Co3NiFe4 (Im-3m) / MACE-MPA-0 (machine-learned potential) / frequency of the lowest Γ-point optical mode (negative values denote imaginary frequencies) 116.4 cm⁻¹
InSe (indium(II) selenide), isolated sheet, under an in-plane biaxial strain of +2% / PET-OMat-S (machine-learned potential) / frequency of the lowest Γ-point optical mode (negative values denote imaginary frequencies) 35.54 cm⁻¹
rocksalt scandium mononitride, shear strain of +3.38% between the [110] and [001] directions / LDA / frequency of the lowest Γ-point optical mode (negative values denote imaginary frequencies) 303.3 cm⁻¹
GeSb2S2Te2, isolated sheet, under an in-plane biaxial strain of +0.8% / rVV10 / frequency of the lowest Γ-point optical mode (negative values denote imaginary frequencies) 29.23 cm⁻¹
ordered Sn0.25Si0.75 (Pmn2_1), cell parameters taken from GeSi3 / SevenNet-0 (machine-learned potential) / frequency of the lowest Γ-point optical mode (negative values denote imaginary frequencies) 60.75 cm⁻¹
Hg2ZnS2Se (P3m1) / PBE / frequency of the lowest Γ-point optical mode (negative values denote imaginary frequencies) 23.66 cm⁻¹
ordered Hg0.5Zn0.5S (P3m1) / Stillinger-Weber (force field) / frequency of the lowest Γ-point optical mode (negative values denote imaginary frequencies) 74.56 cm⁻¹
ordered Cd0.5Hg0.5Te (P3m1), +2% equibiaxial strain in (0001), other strain components zero / Stillinger-Weber (force field) / frequency of the lowest Γ-point optical mode (negative values denote imaginary frequencies) 45.05 cm⁻¹
Hf2Nb2VC5 (R3m) / PET-MAD-S 1.6 (machine-learned potential) / frequency of the lowest Γ-point optical mode (negative values denote imaginary frequencies) 92.01 cm⁻¹
NbSe2, sheet, -1.2% biaxial strain in its plane / PET-MAD-S 1.6 (machine-learned potential) / frequency of the lowest Γ-point optical mode (negative values denote imaginary frequencies) 111.8 cm⁻¹
TiN (titanium mononitride), -3% uniaxial deformation along [001] / PBE / frequency of the lowest Γ-point optical mode (negative values denote imaginary frequencies) 488.8 cm⁻¹
ZrSnS4 (P2/m), +1% uniaxial strain along [001] / PET-OMAD-S+D3(BJ) (machine-learned potential) / frequency of the lowest Γ-point optical mode (negative values denote imaginary frequencies) 56.16 cm⁻¹
L12 AuCu3 (Pm-3m), +2% uniaxial strain along [001] / CHGNet 0.3.0 (machine-learned potential) / frequency of the lowest Γ-point optical mode (negative values denote imaginary frequencies) 85.41 cm⁻¹
YNbO4 (yttrium orthoniobate) (Cmmm) / PET-OMat-S (machine-learned potential) / frequency of the lowest Γ-point optical mode (negative values denote imaginary frequencies) -216.7 cm⁻¹
KNbSe2 (P6_3/mmc) / PET-OMAD-S (machine-learned potential) / frequency of the lowest Γ-point optical mode (negative values denote imaginary frequencies) 39.63 cm⁻¹
Cu5Co3 (Im-3m) / EAM (force field) / frequency of the lowest Γ-point optical mode (negative values denote imaginary frequencies) -47.73 cm⁻¹